Formula; Symmetry; System; Theory; Remark; Result
Cu7Ni; Fm-3m; fixed PdCu7 cell; r2SCAN+rVV10; -; "near-Fermi-level density of states (DOS, window half-width ≈ 0.2 eV) 0.322 states/eV per atom; largest on-site spin moment 0.000 μ_B"
Mg2TiZn6; P6/mmm; -; PBEsol; -; volume 15.5 Å³ per atom
Ta3Mo; Cmcm; on the lattice of V3Mo; r²SCAN; -; near-Fermi-level density of states (DOS, window half-width ≈ 0.2 eV) 0.738 states/eV per atom
Sc2Se4Sn; Fd-3m; -; r²SCAN; -; calculated lowest direct bandgap 1.035 eV
SrMgAu2Sn; I-4m2; -; OFR2; -; near-Fermi-level density of states (DOS, window half-width ≈ 0.2 eV) 0.528 states/eV per atom
AsPb4Sb3Sr2; Cm; -; PBEsol; -; enthalpy of formation -0.44 eV/atom
GaIn3P2Sb2; Cm; at 1 GPa; r²SCAN; without LO-TO splitting; top zone-centre optical mode 328 cm⁻¹
ordered Ti0.5Zr1.5Ga; Fmm2; fixed HfZr3Ga2 cell; r²SCAN; -; "average nearest-neighbour interatomic distance 2.810 Å; mean distance between the titanium site and the 15 closest atoms 3.252 Å"
Al4As4BiGa; I-4m2; -; GW (G₀W₀@HSE06); -; calculated bandgap 1.42 eV
Ag10AuPt; Fmmm; -; r²SCAN; -; distance from gold to the furthest atom in its first coordination sphere 2.893 Å
Cd2Se3Te2Zn3; R3m; +1% (11-20) biaxial strain; HSE06; -; volume 28.1 Å³ per atom
BiFO2Pb; P2_1/m; -; EV93; doubtful; electron band mass 0.64 m_0
Cu2Ni3W; P4/mmm; -; PBEsol; -; "lowest zone-center optical phonon frequency (negative if imaginary) 99.63 cm⁻¹; phonon-limited basal-plane resistivity at room temperature 13.24 μΩ cm; c-axis resistivity due to electron-phonon scattering at room temperature 13.68 μΩ cm; λep 0.283; mean free path le of conduction electrons at room temperature 8.178 nm"
AsMo3; Pm-3n; fixed Nb3As cell; HSE06; "doubtful; without LO-TO splitting"; top zone-centre optical mode 198 cm⁻¹
YNbO4 (yttrium niobate); P2/c; [100] axis strained uniaxially by -1.2%; HSE06+BSE; -; "Eb^exc of the direct-exciton ground state 1.062 eV; lowest optically allowed excitonic transition energy 4.887 eV; BSE refractive index at 589 nm 2.231"
Ac2H4S2Sr; I4/mmm; -; SOGGA; -; total (electronic + ionic) dielectric constant 13.4
CuPSiZr; P4/nmm; -; r²SCAN; -; volume 15.2 Å³ per atom
ordered Mg0.5Zn0.5Y; Fm-3m; -; HISS; without LO-TO splitting; top zone-centre optical mode 238 cm⁻¹
As2Fe3; P-3m1; fixed Ru3As2 cell; HSE06; -; "near-Fermi-level density of states (DOS, window half-width ≈ 0.2 eV) 0.511 states/eV per atom; spin polarisation near the Fermi level -40.28 %; largest on-site spin moment 3.325 μ_B"
H2I4LiRb; I222; -; LDA; -; reciprocal of the direction-averaged inverse hole effective mass 0.612 m_0
CaO7Sn2Zr; C2; -; r²SCAN; -; volume 15.3 Å³ per atom
CaPS3; R-3; -; rVV10; -; "elastic constant C33 29.93 GPa; elastic constant C44 8.89 GPa; ν_VRH 0.263"
ordered CdS0.75Te0.25; Amm2; -; HISS; -; calculated lowest direct bandgap 1.505 eV
Hf2O8TiZr; Cmm2; -; HSE06; -; volume 11.9 Å³ per atom